{"formula": "benzene adsorbed on Si(100)-(2×1), with one OH and one H on each dimer, and every OH on the same side of the row", "case": "coverage 0.85 per nm², intact", "xc": "r2SCAN+rVV10", "deformation energy of the surface [eV]": 0.05, "ΔE_def of the adsorbate [eV]": 0.00, "ΔE_int of the deformed adsorbate and slab [eV]": -0.46, "nonlocal dispersion contribution to the adsorption energy [eV]": -0.21}
{"formula": "O₃ on bare beta-Si₃N₄(0001)", "case": "molecularly adsorbed at 0.67 per nm²", "xc": "r2SCAN+rVV10", "remark": "the surface is metastable, as it has a lower form; at best metastable, as a reacted form is lower in r2SCAN+rVV10", "deformation energy of the surface [eV]": 1.99, "ΔE_def of the adsorbate [eV]": 1.81, "ΔE_int of the deformed adsorbate and slab [eV]": -7.30, "nonlocal dispersion contribution to the adsorption energy [eV]": -0.22, "ΔZPE of adsorption [eV]": 0.05, "maximum adsorbate vibrational wavenumber (harmonic approximation) [1/cm]": 864}
{"formula": "hexafluoroacetylacetone (enol) adsorbed on α-cristobalite SiO2(101) with 4.9 Si-CH3 per nm²", "case": "molecularly adsorbed at 0.61 per nm²", "xc": "r2SCAN+rVV10", "deformation energy of the surface [eV]": 0.04, "ΔE_def of the adsorbate [eV]": 0.03, "ΔE_int of the deformed adsorbate and slab [eV]": -0.54, "nonlocal dispersion contribution to the adsorption energy [eV]": -0.37}
{"formula": "SOCl2 adsorbed on bare NiSi(010), in the setting Pnma, whose b is the shortest axis", "case": "coverage 0.89 per nm², intact", "xc": "r2SCAN+rVV10", "remark": "the thin slab distorts; the surface is metastable, as it has a lower form; at best metastable, as a reacted form is lower in r2SCAN+rVV10", "deformation energy of the surface [eV]": 0.31, "ΔE_def of the adsorbate [eV]": 2.29, "ΔE_int of the deformed adsorbate and slab [eV]": -6.43, "nonlocal dispersion contribution to the adsorption energy [eV]": -0.45, "ΔZPE of adsorption [eV]": 0.01, "maximum adsorbate vibrational wavenumber (harmonic approximation) [1/cm]": 847}
{"formula": "SiMe4 adsorbed on hydroxylated monoclinic HfO2(-111), with 2.3 terminal OH and 2.3 bridging OH per nm²", "case": "coverage 0.76 per nm², intact", "xc": "r2SCAN+rVV10", "deformation energy of the surface [eV]": 0.05, "ΔE_def of the adsorbate [eV]": 0.04, "ΔE_int of the deformed adsorbate and slab [eV]": -0.76, "nonlocal dispersion contribution to the adsorption energy [eV]": -0.39}
{"formula": "adsorbed NH₂ on the hydroxylated (1̄11) surface of monoclinic ZrO₂, with 4.5 bridging OH groups per nm²", "case": "molecularly adsorbed at 0.75 per nm²", "xc": "r2SCAN+rVV10", "deformation energy of the surface [eV]": 0.17, "ΔE_def of the adsorbate [eV]": 0.01, "ΔE_int of the deformed adsorbate and slab [eV]": -1.25, "nonlocal dispersion contribution to the adsorption energy [eV]": -0.15, "ΔZPE of adsorption [eV]": 0.14, "maximum adsorbate vibrational wavenumber (harmonic approximation) [1/cm]": 3510}
{"formula": "In(acac)3 adsorbed on bare wurtzite ZnO(10-10)", "case": "molecularly adsorbed at 0.54 per nm²", "xc": "r2SCAN+rVV10", "remark": "partly dissociated, with a bond stretched by over 18%", "deformation energy of the surface [eV]": 1.61, "ΔE_def of the adsorbate [eV]": 3.85, "ΔE_int of the deformed adsorbate and slab [eV]": -9.56, "nonlocal dispersion contribution to the adsorption energy [eV]": -1.28}
{"formula": "SiCl₂ adsorbed on Ru(0001)-(2×2)-O with 0.25 ML O in hcp hollows", "case": "molecularly adsorbed at 0.99 per nm²", "xc": "r2SCAN+rVV10", "remark": "a bond of the surface opens", "deformation energy of the surface [eV]": 1.88, "ΔE_def of the adsorbate [eV]": 0.12, "ΔE_int of the deformed adsorbate and slab [eV]": -5.70, "nonlocal dispersion contribution to the adsorption energy [eV]": -0.43, "ΔZPE of adsorption [eV]": 0.07, "maximum adsorbate vibrational wavenumber (harmonic approximation) [1/cm]": 809}
{"formula": "W(CO)6 adsorbed on bare MgO(100)", "case": "coverage 0.71 per nm², intact", "xc": "r2SCAN+rVV10", "deformation energy of the surface [eV]": 1.14, "ΔE_def of the adsorbate [eV]": 1.73, "ΔE_int of the deformed adsorbate and slab [eV]": -3.49, "nonlocal dispersion contribution to the adsorption energy [eV]": -0.52}
{"formula": "GaMe3 adsorbed on θ-TaN(0001), with a full layer of NH in the places of the next N", "case": "molecularly adsorbed at 1.12 per nm²", "xc": "r2SCAN+rVV10", "remark": "an idealized termination", "deformation energy of the surface [eV]": 0.03, "ΔE_def of the adsorbate [eV]": 0.03, "ΔE_int of the deformed adsorbate and slab [eV]": -0.68, "nonlocal dispersion contribution to the adsorption energy [eV]": -0.42}
{"formula": "tBuCOOH adsorbed on hydroxylated α-Al2O3(0001), with 15.3 bridging OH per nm²", "case": "molecularly adsorbed at 0.73 per nm²", "xc": "r2SCAN+rVV10", "deformation energy of the surface [eV]": 0.12, "ΔE_def of the adsorbate [eV]": 0.21, "ΔE_int of the deformed adsorbate and slab [eV]": -1.44, "nonlocal dispersion contribution to the adsorption energy [eV]": -0.31}
{"formula": "NEt3 adsorbed on Mo(110), with half a layer of O in threefold hollows (2×1)", "case": "molecularly adsorbed at 0.89 per nm²", "xc": "r2SCAN+rVV10", "deformation energy of the surface [eV]": 0.12, "ΔE_def of the adsorbate [eV]": 0.17, "ΔE_int of the deformed adsorbate and slab [eV]": -1.26, "nonlocal dispersion contribution to the adsorption energy [eV]": -0.64}
{"formula": "NMe3 adsorbed on bare Rh(111)", "case": "molecularly adsorbed at 1.01 per nm²", "xc": "r2SCAN+rVV10", "deformation energy of the surface [eV]": 0.12, "ΔE_def of the adsorbate [eV]": 0.06, "ΔE_int of the deformed adsorbate and slab [eV]": -1.77, "nonlocal dispersion contribution to the adsorption energy [eV]": -0.51}
{"formula": "Zr(OEt)4 adsorbed on bare Cu(111)", "case": "molecularly adsorbed at 0.67 per nm²", "xc": "r2SCAN+rVV10", "deformation energy of the surface [eV]": 0.14, "ΔE_def of the adsorbate [eV]": 1.10, "ΔE_int of the deformed adsorbate and slab [eV]": -3.08, "nonlocal dispersion contribution to the adsorption energy [eV]": -1.06}
{"formula": "ClF₃ adsorbed on bare bixbyite-structured In₂O₃(111)", "case": "molecularly adsorbed at 0.56 per nm²", "xc": "r2SCAN+rVV10", "remark": "partly dissociated, with a bond stretched by over 18%; at best metastable, as a reacted form is lower in r2SCAN+rVV10", "deformation energy of the surface [eV]": 0.53, "ΔE_def of the adsorbate [eV]": 1.07, "ΔE_int of the deformed adsorbate and slab [eV]": -3.35, "nonlocal dispersion contribution to the adsorption energy [eV]": -0.25, "ΔZPE of adsorption [eV]": 0.02, "maximum adsorbate vibrational wavenumber (harmonic approximation) [1/cm]": 598}
{"formula": "WF₆ adsorbate on a clean InP(110) substrate", "case": "molecularly adsorbed at 0.68 per nm²", "xc": "r2SCAN+rVV10", "deformation energy of the surface [eV]": 0.29, "ΔE_def of the adsorbate [eV]": 1.56, "ΔE_int of the deformed adsorbate and slab [eV]": -2.71, "nonlocal dispersion contribution to the adsorption energy [eV]": -0.36}
{"formula": "AlEt3 adsorbed on TiN(111), with a full layer of O in the places of the next N, and H on one O in three", "case": "molecularly adsorbed at 1.08 per nm²", "xc": "r2SCAN+rVV10", "remark": "an idealized termination", "deformation energy of the surface [eV]": 0.29, "ΔE_def of the adsorbate [eV]": 0.86, "ΔE_int of the deformed adsorbate and slab [eV]": -2.93, "nonlocal dispersion contribution to the adsorption energy [eV]": -0.65}
{"formula": "SiMe2(NMe2)2 adsorbed on bare RuAl(110)", "case": "coverage 1.00 per nm², intact", "xc": "r2SCAN+rVV10", "deformation energy of the surface [eV]": 0.27, "ΔE_def of the adsorbate [eV]": 0.90, "ΔE_int of the deformed adsorbate and slab [eV]": -2.74, "nonlocal dispersion contribution to the adsorption energy [eV]": -0.84}
{"formula": "SiMe3(NMe2) adsorbed on bare Si0.5Ge0.5(100), with buckled dimers (p(2×2))", "case": "molecularly adsorbed at 0.82 per nm²", "xc": "r2SCAN+rVV10", "remark": "one random arrangement of the alloy", "deformation energy of the surface [eV]": 0.44, "ΔE_def of the adsorbate [eV]": 0.43, "ΔE_int of the deformed adsorbate and slab [eV]": -2.56, "nonlocal dispersion contribution to the adsorption energy [eV]": -0.54}
{"formula": "acetic acid adsorbed on bare anatase TiO2(101)", "case": "molecularly adsorbed at 0.86 per nm²", "xc": "r2SCAN+rVV10", "deformation energy of the surface [eV]": 0.40, "ΔE_def of the adsorbate [eV]": 0.20, "ΔE_int of the deformed adsorbate and slab [eV]": -1.97, "nonlocal dispersion contribution to the adsorption energy [eV]": -0.26}
{"formula": "phenol adsorbed on bare NiAl(110)", "case": "coverage 1.08 per nm², intact", "xc": "r2SCAN+rVV10", "deformation energy of the surface [eV]": 0.04, "ΔE_def of the adsorbate [eV]": 0.04, "ΔE_int of the deformed adsorbate and slab [eV]": -0.84, "nonlocal dispersion contribution to the adsorption energy [eV]": -0.40}
{"formula": "SiMe4 adsorbed on bare Ni(111)", "case": "molecularly adsorbed at 1.20 per nm²", "xc": "r2SCAN+rVV10", "deformation energy of the surface [eV]": 0.00, "ΔE_def of the adsorbate [eV]": 0.01, "ΔE_int of the deformed adsorbate and slab [eV]": -0.52, "nonlocal dispersion contribution to the adsorption energy [eV]": -0.38}
{"formula": "WF₆ adsorption complex on an isolated two-dimensional MoS₂ single layer", "case": "molecularly adsorbed at 0.72 per nm²", "xc": "r2SCAN+rVV10", "deformation energy of the surface [eV]": 0.00, "ΔE_def of the adsorbate [eV]": 0.00, "ΔE_int of the deformed adsorbate and slab [eV]": -0.29, "nonlocal dispersion contribution to the adsorption energy [eV]": -0.22}
{"formula": "TDMAHf/Pd(111) adsorption system (bare surface)", "case": "molecularly adsorbed at 0.95 per nm²", "xc": "r2SCAN+rVV10", "deformation energy of the surface [eV]": 0.10, "ΔE_def of the adsorbate [eV]": 2.86, "ΔE_int of the deformed adsorbate and slab [eV]": -6.61, "nonlocal dispersion contribution to the adsorption energy [eV]": -1.40}
{"formula": "Zr(NEtMe)4 adsorbed on 4H-SiC(0001), with one OH on each top Si atom", "case": "molecularly adsorbed at 0.56 per nm²", "xc": "r2SCAN+rVV10", "remark": "an idealized termination", "deformation energy of the surface [eV]": 0.03, "ΔE_def of the adsorbate [eV]": 0.18, "ΔE_int of the deformed adsorbate and slab [eV]": -1.03, "nonlocal dispersion contribution to the adsorption energy [eV]": -0.73}